Computed values

Q: What does GW (G₀W₀@r²SCAN) give for LaNb₃O₉ [C2/m, #12]?
A: The calculated electronic band gap is 3.38 eV.
Experiment gives LaNb3O9 (perovskite) a band gap of 3.22 eV.